MS2 gives Al2CS (P-4m2) (sheared by +4.5% between the [001] and [110] axes) a total energy per atom referenced to zero strain of 8.509 meV per atom and a tangential stress of 4.037 GPa.